Calculated properties

Al<sub>2</sub>SnTe(102) surface (I-42d, tetragonal)
functional: r²SCAN
surface energy: 0.60 J/m2

Hf3Al (P63/mmc), (30-31) surface
functional: r²SCAN
surface energy: 2.04 J/m2

AuSiP (R3m), (01-15) surface
functional: r²SCAN
remark: may be polar
surface energy: 0.95 J/m2

hexagonal WC(21-30) surface (P-6m2, hexagonal)
functional: r²SCAN
surface energy: 4.13 J/m2
observed: WC (P-6m2): mean surface energy 2.8 J/m²

La<sub>2</sub>SnO<sub>5</sub>(216) surface (Pnma, orthorhombic)
functional: r²SCAN
surface energy: 0.91 J/m2

Zr<sub>2</sub>Ga<sub>3</sub>(111) surface (Fdd2, orthorhombic)
functional: r²SCAN
surface energy: 1.77 J/m2

Zr<sub>2</sub>PSe<sub>2</sub>(0001) surface (R-3m, rhombohedral)
functional: r2SCAN+rVV10
surface energy: 0.19 J/m2

Ag<sub>2</sub>Au<sub>2</sub>In(22-1) surface (C2/c, monoclinic)
functional: r²SCAN
surface energy: 0.84 J/m2

Ba<sub>3</sub>BiO(210) surface (Pm-3m, cubic)
functional: r2SCAN+rVV10
remark: perhaps lowered by a distortion
surface energy: 0.52 J/m2

beta-GaO(OH) (Pmn21), (001) surface
functional: r2SCAN+rVV10
surface energy: 1.10 J/m2

dimorphite (As<sub>4</sub>S<sub>3</sub>) (Pnma, orthorhombic), (101) facet
functional: r2SCAN+rVV10
surface energy: 0.15 J/m2

TmCuAl (P-62m), (11-21) surface
functional: r²SCAN
surface energy: 1.46 J/m2

ThTa<sub>2</sub>O<sub>7</sub>(40-1) surface (C2/m, monoclinic)
functional: r²SCAN
surface energy: 0.97 J/m2

Li2ZnGe (F-43m), (110) surface
functional: r2SCAN+rVV10
surface energy: 0.85 J/m2

Sc<sub>2</sub>Mn<sub>3</sub>Ir(20-1) surface (C2/m, monoclinic)
functional: r²SCAN
surface energy: 1.97 J/m2

KPt<sub>4</sub>Si<sub>4</sub>(210) surface (I422, tetragonal)
functional: r²SCAN
surface energy: 1.09 J/m2

ordered Hf<sub>0.5</sub>Zr<sub>0.5</sub>O<sub>2</sub>(001) surface (P2<sub>1</sub>/c, monoclinic)
functional: r2SCAN+rVV10
surface energy: 1.74 J/m2

TlSc3N2 (P63/mmc), (0001) surface
functional: r²SCAN
surface energy: 1.68 J/m2

Mn<sub>6</sub>AlSi(001) surface (P4/mmm, tetragonal)
functional: r²SCAN
surface energy: 2.06 J/m2

NbZn<sub>2</sub>Al(112) surface (P4/mmm, tetragonal)
functional: r²SCAN
surface energy: 2.05 J/m2

AlSbI<sub>6</sub>(30-2) surface (P2<sub>1</sub>/m, monoclinic)
functional: r2SCAN+rVV10
surface energy: 0.09 J/m2

(2 0 1) Gd8BiAl7O24 surface (P-1)
functional: r²SCAN
surface energy: 1.14 J/m2

Rh<sub>2</sub>Pt<sub>5</sub>(112) surface (C2/m, monoclinic)
functional: r²SCAN
surface energy: 1.80 J/m2

K<sub>4</sub>SnO<sub>4</sub>(31-2) surface (P-1, triclinic)
functional: r²SCAN
surface energy: 0.43 J/m2

Pd<sub>4</sub>GaGe<sub>3</sub>(011) surface (Pm, monoclinic)
functional: r²SCAN
surface energy: 1.09 J/m2

Sc<sub>2</sub>CoSi<sub>2</sub>(001) surface (C2/m, monoclinic), spin-restricted
functional: GGA-PBEsol
surface energy: 1.67 J/m2

AcAu<sub>2</sub>Cd<sub>4</sub>(211) surface (P4<sub>2</sub>/mnm, tetragonal)
functional: r²SCAN
surface energy: 0.77 J/m2

Ta<sub>2</sub>Ni<sub>3</sub>(110) surface (I4/mmm, tetragonal)
functional: r²SCAN
surface energy: 2.19 J/m2

NiRhGe<sub>2</sub>(011) surface (Pmc2<sub>1</sub>, orthorhombic), spin-restricted
functional: r²SCAN
surface energy: 1.55 J/m2

YZnAl(10-13) surface (P6<sub>3</sub>/mmc, hexagonal)
functional: r²SCAN
surface energy: 1.28 J/m2

AuSbTe(100) surface (C2/m, monoclinic)
functional: r2SCAN+rVV10
surface energy: 0.31 J/m2

MgAg6Zn6 (Immm), (013) surface
functional: r²SCAN
surface energy: 1.04 J/m2